| Formula | Symmetry | Case | Method | Remark | Result |
|---|---|---|---|---|---|
| orthorhombic GeAsS | Pnna | free holes | r²SCAN + spin-orbit coupling | - | thermopower at 600 K for a doping level of 1e+18 cm⁻³ 740 μV K⁻¹; thermopower at 600 K for a doping level of 1e+19 cm⁻³ 542 μV K⁻¹; thermopower at 600 K for a doping level of 1e+20 cm⁻³ 346 μV K⁻¹; thermopower at 600 K for a doping level of 1e+21 cm⁻³ 160 μV K⁻¹ |
| Cu4SiP8 | I41/a | holes | r²SCAN + spin-orbit coupling | The undoped crystal's own electrons and holes change the coefficient by 10 μV/K or more up to 10¹⁸ per cm³ at 900 K, and the second set's often at heavier doping and lower temperature too. Those values hang on the gap, and on giving electrons and holes the same relaxation time. r2SCAN usually makes a gap too narrow. HSE06 gives these bands a gap of 1.91 eV | thermopower at 600 K for a doping level of 1e+18 cm⁻³ 714 μV K⁻¹; thermopower at 600 K for a doping level of 1e+19 cm⁻³ 516 μV K⁻¹; thermopower at 600 K for a doping level of 1e+20 cm⁻³ 318 μV K⁻¹; thermopower at 600 K for a doping level of 1e+21 cm⁻³ 129 μV K⁻¹ |
| orthorhombic TlAgS | Pnma | n-type carriers | r²SCAN + spin-orbit coupling | The undoped crystal's own electrons and holes change the coefficient by 10 μV/K or more up to 10¹⁸ per cm³ at 600 K and up to 10¹⁹ at 900 K, and the second set's often at heavier doping and lower temperature too. Those values hang on the gap, and on giving electrons and holes the same relaxation time. r2SCAN usually makes a gap too narrow. HSE06 gives these bands a gap of 0.98 eV | thermopower at 600 K for a doping level of 1e+18 cm⁻³ -450 μV K⁻¹; thermopower at 600 K for a doping level of 1e+19 cm⁻³ -290 μV K⁻¹; thermopower at 600 K for a doping level of 1e+20 cm⁻³ -114 μV K⁻¹ |
| chalcopyrite CdSnSb$_2$ | - | n-type carriers | r²SCAN + spin-orbit coupling | The undoped crystal's own electrons and holes change the coefficient by 10 μV/K or more up to 10¹⁸ per cm³ at 300 K, up to 10¹⁹ at 600 K and up to 10¹⁹ at 900 K, and the second set's often at heavier doping and lower temperature too. Those values hang on the gap, and on giving electrons and holes the same relaxation time. r2SCAN usually makes a gap too narrow | thermopower at 600 K for a doping level of 1e+18 cm⁻³ -108 μV K⁻¹; thermopower at 600 K for a doping level of 1e+19 cm⁻³ -173 μV K⁻¹; thermopower at 600 K for a doping level of 1e+20 cm⁻³ -144 μV K⁻¹ |
| hexagonal K$_6$MgO$_4$ | P6$_3$mc | free holes | HSE06 + spin-orbit coupling | - | thermopower at 600 K for a doping level of 1e+18 cm⁻³ 739 μV K⁻¹; thermopower at 600 K for a doping level of 1e+19 cm⁻³ 541 μV K⁻¹; thermopower at 600 K for a doping level of 1e+20 cm⁻³ 343 μV K⁻¹; thermopower at 600 K for a doping level of 1e+21 cm⁻³ 156 μV K⁻¹ |
| N-phase NaNbO$_3$ | - | free holes | r²SCAN + spin-orbit coupling | - | thermopower at 600 K for a doping level of 1e+18 cm⁻³ 875 μV K⁻¹; thermopower at 600 K for a doping level of 1e+19 cm⁻³ 677 μV K⁻¹; thermopower at 600 K for a doping level of 1e+20 cm⁻³ 478 μV K⁻¹; thermopower at 600 K for a doping level of 1e+21 cm⁻³ 279 μV K⁻¹ |
| orthorhombic Ag$_2$CdSnSe$_2$S$_2$ | Fmm2 | n-type carriers | r²SCAN + spin-orbit coupling | The undoped crystal's own electrons and holes change the coefficient by 10 μV/K or more up to 10¹⁸ per cm³ at 600 K and up to 10¹⁹ at 900 K, and the second set's often at heavier doping and lower temperature too. Those values hang on the gap, and on giving electrons and holes the same relaxation time. r2SCAN usually makes a gap too narrow. HSE06 gives these bands a gap of 0.91 eV | thermopower at 600 K for a doping level of 1e+18 cm⁻³ -238 μV K⁻¹; thermopower at 600 K for a doping level of 1e+19 cm⁻³ -129 μV K⁻¹; thermopower at 600 K for a doping level of 1e+20 cm⁻³ -48 μV K⁻¹ |
| tetragonal KHF$_2$ | - | n-type carriers | r²SCAN + spin-orbit coupling | - | thermopower at 600 K for a doping level of 1e+18 cm⁻³ -512 μV K⁻¹; thermopower at 600 K for a doping level of 1e+19 cm⁻³ -316 μV K⁻¹; thermopower at 600 K for a doping level of 1e+20 cm⁻³ -137 μV K⁻¹ |
| Cs3CdCl5 | I4/mcm | holes | HSE06 + spin-orbit coupling | The holes are so heavy that they may hop rather than move in bands, which the calculation assumes | thermopower at 600 K for a doping level of 1e+18 cm⁻³ 789 μV K⁻¹; thermopower at 600 K for a doping level of 1e+19 cm⁻³ 590 μV K⁻¹; thermopower at 600 K for a doping level of 1e+20 cm⁻³ 391 μV K⁻¹; thermopower at 600 K for a doping level of 1e+21 cm⁻³ 188 μV K⁻¹ |
| orthorhombic Ba$_3$Sb$_2$O | Pbam | n-type carriers | r²SCAN + spin-orbit coupling | The undoped crystal's own electrons and holes change the coefficient by 10 μV/K or more up to 10¹⁸ per cm³ at 600 K and up to 10¹⁹ at 900 K, and the second set's often at heavier doping and lower temperature too. Those values hang on the gap, and on giving electrons and holes the same relaxation time. r2SCAN usually makes a gap too narrow. HSE06 gives these bands a gap of 0.90 eV | thermopower at 600 K for a doping level of 1e+18 cm⁻³ -533 μV K⁻¹; thermopower at 600 K for a doping level of 1e+19 cm⁻³ -451 μV K⁻¹; thermopower at 600 K for a doping level of 1e+20 cm⁻³ -258 μV K⁻¹; thermopower at 600 K for a doping level of 1e+21 cm⁻³ -91 μV K⁻¹ |
| triclinic YSc$_3$(BO$_3$)$_4$ | P$\bar{1}$ | n-type carriers | HSE06 + spin-orbit coupling | - | thermopower at 600 K for a doping level of 1e+18 cm⁻³ -703 μV K⁻¹; thermopower at 600 K for a doping level of 1e+19 cm⁻³ -505 μV K⁻¹; thermopower at 600 K for a doping level of 1e+20 cm⁻³ -312 μV K⁻¹; thermopower at 600 K for a doping level of 1e+21 cm⁻³ -143 μV K⁻¹ |
| GaAlSe3 | Cc | holes | r²SCAN + spin-orbit coupling | - | thermopower at 600 K for a doping level of 1e+18 cm⁻³ 695 μV K⁻¹; thermopower at 600 K for a doping level of 1e+19 cm⁻³ 497 μV K⁻¹; thermopower at 600 K for a doping level of 1e+20 cm⁻³ 302 μV K⁻¹; thermopower at 600 K for a doping level of 1e+21 cm⁻³ 119 μV K⁻¹ |
| β-AuSe | C2/m | holes | HSE06 + spin-orbit coupling | - | thermopower at 600 K for a doping level of 1e+18 cm⁻³ -63 μV K⁻¹; thermopower at 600 K for a doping level of 1e+19 cm⁻³ 55 μV K⁻¹; thermopower at 600 K for a doping level of 1e+20 cm⁻³ 189 μV K⁻¹; thermopower at 600 K for a doping level of 1e+21 cm⁻³ 67 μV K⁻¹ |
| orthorhombic BaSi$_2$O$_5$ | Pnma | free holes | r²SCAN + spin-orbit coupling | The holes are so heavy that they may hop rather than move in bands, which the calculation assumes | thermopower at 600 K for a doping level of 1e+18 cm⁻³ 820 μV K⁻¹; thermopower at 600 K for a doping level of 1e+19 cm⁻³ 621 μV K⁻¹; thermopower at 600 K for a doping level of 1e+20 cm⁻³ 423 μV K⁻¹; thermopower at 600 K for a doping level of 1e+21 cm⁻³ 229 μV K⁻¹ |
| monoclinic Zn$_3$GeF$_8$ | Cm | free holes | r²SCAN + spin-orbit coupling | - | thermopower at 600 K for a doping level of 1e+18 cm⁻³ 733 μV K⁻¹; thermopower at 600 K for a doping level of 1e+19 cm⁻³ 535 μV K⁻¹; thermopower at 600 K for a doping level of 1e+20 cm⁻³ 336 μV K⁻¹; thermopower at 600 K for a doping level of 1e+21 cm⁻³ 138 μV K⁻¹ |
| monoclinic LaAg(CO$_3$)$_2$ | C2/c | free holes | HSE06 + spin-orbit coupling | The holes are so heavy that they may hop rather than move in bands, which the calculation assumes | thermopower at 600 K for a doping level of 1e+18 cm⁻³ 828 μV K⁻¹; thermopower at 600 K for a doping level of 1e+19 cm⁻³ 630 μV K⁻¹; thermopower at 600 K for a doping level of 1e+20 cm⁻³ 431 μV K⁻¹; thermopower at 600 K for a doping level of 1e+21 cm⁻³ 228 μV K⁻¹ |
| tetragonal Ag$_2$MgSnSe$_4$ | I$\bar{4}$ | free holes | HSE06 + spin-orbit coupling | - | thermopower at 600 K for a doping level of 1e+18 cm⁻³ 611 μV K⁻¹; thermopower at 600 K for a doping level of 1e+19 cm⁻³ 416 μV K⁻¹; thermopower at 600 K for a doping level of 1e+20 cm⁻³ 238 μV K⁻¹; thermopower at 600 K for a doping level of 1e+21 cm⁻³ 107 μV K⁻¹ |
| BeGeN2 | I-42d | electrons | r²SCAN + spin-orbit coupling | - | thermopower at 600 K for a doping level of 1e+18 cm⁻³ -552 μV K⁻¹; thermopower at 600 K for a doping level of 1e+19 cm⁻³ -356 μV K⁻¹; thermopower at 600 K for a doping level of 1e+20 cm⁻³ -174 μV K⁻¹; thermopower at 600 K for a doping level of 1e+21 cm⁻³ -57 μV K⁻¹ |
| monoclinic PON | Cc | n-type carriers | r²SCAN + spin-orbit coupling | - | thermopower at 600 K for a doping level of 1e+18 cm⁻³ -602 μV K⁻¹; thermopower at 600 K for a doping level of 1e+19 cm⁻³ -405 μV K⁻¹; thermopower at 600 K for a doping level of 1e+20 cm⁻³ -216 μV K⁻¹; thermopower at 600 K for a doping level of 1e+21 cm⁻³ -82 μV K⁻¹ |
| Ca2MgSi2O7 | P-421m | holes | r²SCAN + spin-orbit coupling | - | thermopower at 600 K for a doping level of 1e+18 cm⁻³ 833 μV K⁻¹; thermopower at 600 K for a doping level of 1e+19 cm⁻³ 634 μV K⁻¹; thermopower at 600 K for a doping level of 1e+20 cm⁻³ 436 μV K⁻¹; thermopower at 600 K for a doping level of 1e+21 cm⁻³ 239 μV K⁻¹ |
| CaCl2·6H2O | P321 | holes | r²SCAN + spin-orbit coupling | - | thermopower at 600 K for a doping level of 1e+18 cm⁻³ 765 μV K⁻¹; thermopower at 600 K for a doping level of 1e+19 cm⁻³ 566 μV K⁻¹; thermopower at 600 K for a doping level of 1e+20 cm⁻³ 368 μV K⁻¹; thermopower at 600 K for a doping level of 1e+21 cm⁻³ 171 μV K⁻¹ |
| cubic PtGa | P2$_1$3 | free holes | r²SCAN + spin-orbit coupling | The undoped crystal's own electrons and holes change the coefficient by 10 μV/K or more up to 10²¹ per cm³ at 300 K, up to 10²¹ at 600 K and up to 10²¹ at 900 K, and the second set's often at heavier doping and lower temperature too. Those values hang on the overlap, and on giving electrons and holes the same relaxation time. HSE06 gives these bands no gap | thermopower at 600 K for a doping level of 1e+18 cm⁻³ 30 μV K⁻¹; thermopower at 600 K for a doping level of 1e+19 cm⁻³ 30 μV K⁻¹; thermopower at 600 K for a doping level of 1e+20 cm⁻³ 30 μV K⁻¹; thermopower at 600 K for a doping level of 1e+21 cm⁻³ 31 μV K⁻¹ |
| ULMOF-2 (C$_{14}$H$_8$Li$_2$O$_4$) | - | free holes | r²SCAN + spin-orbit coupling | The holes are so heavy that they may hop rather than move in bands, which the calculation assumes | thermopower at 600 K for a doping level of 1e+18 cm⁻³ 748 μV K⁻¹; thermopower at 600 K for a doping level of 1e+19 cm⁻³ 549 μV K⁻¹; thermopower at 600 K for a doping level of 1e+20 cm⁻³ 350 μV K⁻¹; thermopower at 600 K for a doping level of 1e+21 cm⁻³ 147 μV K⁻¹ |
| monoclinic MgAlO(PO$_4$) | P2$_1$/c | free holes | r²SCAN + spin-orbit coupling | The holes are so heavy that they may hop rather than move in bands, which the calculation assumes | thermopower at 600 K for a doping level of 1e+18 cm⁻³ 808 μV K⁻¹; thermopower at 600 K for a doping level of 1e+19 cm⁻³ 610 μV K⁻¹; thermopower at 600 K for a doping level of 1e+20 cm⁻³ 412 μV K⁻¹; thermopower at 600 K for a doping level of 1e+21 cm⁻³ 218 μV K⁻¹ |